DFT results

m-Hf0.5Zr0.5O2 (space group P21/c) with substitutional Sc at 6.25% of cation sites and Cl at 3.12% of anion sites, stress-free, Hf15Zr15Sc2O62Cl2 SQS supercell, one configuration by r2SCAN+rVV10 => average transverse effective charge Z*T of Sc 3.85 e, average transverse effective charge Z*T of Hf 5.18 e, average transverse effective charge Z*T of Zr 5.26 e, average transverse effective charge Z*T of O -2.61 e, average transverse effective charge Z*T of Cl -1.18 e